{"formula": "RuPtRh4Co2Al8", "sg": "P2/m", "xc": "PET-OMat-S (machine-learned potential)", "ΔEf [eV per atom]": -0.90}
{"formula": "orthorhombic triiron boride", "sg": "Pnma, no. 62", "xc": "SCAN+rVV10", "net magnetization [μB per atom]": 1.77}
{"formula": "rhenium dioxide trifluoride", "sg": "P21/c, no. 14", "case": "tungsten atom occupying a rhenium lattice site, 1 in 8", "xc": "LDA", "net μ_spin per cell [μB]": 1, "max. atomic spin moment ms [μB]": 0.654}
{"formula": "AuSc", "sg": "Pm-3m, no. 221", "case": "cadmium atom occupying a scandium lattice site, 1 in 16", "xc": "r²SCAN", "electronic density of states near the Fermi level (within about 0.4 eV) [states/eV per atom]": 0.650}
{"formula": "VIr2Zn", "sg": "P4/mmm", "case": "(110) surface, 7.9 Å film", "xc": "GGA-PBEsol", "workfunction [eV]": 5.01}
{"formula": "Sn2Pb3Se2Te3", "sg": "C2/m, no. 12", "case": "(100) surface plane, 19.1 Å film", "xc": "SCAN", "electron affinity (EA) [eV]": 4.08}
{"formula": "Ag4Cu5", "sg": "P-1", "case": "(001) surface, 17.5 Å film", "xc": "r²SCAN+rVV10", "workfunction [eV]": 4.14}
{"formula": "anticotunnite magnesium silicide", "xc": "HSE", "electronic density of states near the Fermi level (within about 0.4 eV) [states/eV per atom]": 0.131}
{"formula": "HgCdZn2Te2Se2", "sg": "C2, no. 5", "xc": "OFR2", "remark": "doubtful: it includes the strain energy of another functional's geometry", "alloy formation enthalpy from the I-42m parent compounds Zn2CdHgSe4 and Zn2CdHgTe4 [meV/atom]": 6.924}
{"formula": "Ge3Si3N8", "sg": "Cc, no. 9", "case": "neutral germanium-site vacancy (site 1 of 3), 28-atom cell", "xc": "MGGAC", "net μ_spin per cell [μB]": 2, "max. atomic spin moment ms [μB]": 0.706}
{"formula": "CaF2-type platinum dialuminide", "case": "zinc atom occupying a platinum lattice site, 1 in 8", "xc": "r²SCAN", "lattice constant a [Å]": 5.906, "⟨dNN⟩ (dopant site, 8-fold coordination) [Å]": 2.591, "change in average atomic volume [%]": 0.080}
{"formula": "ZrY2N3", "sg": "P-3m1, no. 164", "case": "(10-10) surface plane, 11.6 Å film", "xc": "HSE", "electronic density of states near the Fermi level (within about 0.2 eV) [states/eV per atom]": 0.176}
{"formula": "Fe2SrPAs", "sg": "I4mm, no. 107", "xc": "PBEsol+DMFT", "largest long-lived d-shell local moment in the paramagnetic state [μB]": 0.291, "largest instantaneous d-electron local moment [μB]": 1.742}
{"formula": "Ir2Ca3B", "sg": "C2/c, no. 15", "case": "(100) surface plane, 4.5 Å film", "xc": "MACE-MPA-0 (machine-learned potential)", "specific surface energy [J/m2]": 0.74}
{"formula": "Mg2Sc3Ni2", "case": "(110) film, about 11 Å thick (on the ordered crystal's own axes)", "xc": "GGA-PBEsol", "lattice constant a [Å]": 3.373, "b [Å]": 10.93, "mean nearest-neighbor separation [Å]": 2.619, "vertical height h between the lowest and highest atoms [Å]": 10.18}
{"formula": "Zn5Pd", "case": "thin film exposing the (010) face, about 12 Å thick, with Mg for the outermost Zn", "xc": "OFR2", "calculated band gap [eV]": 0.00}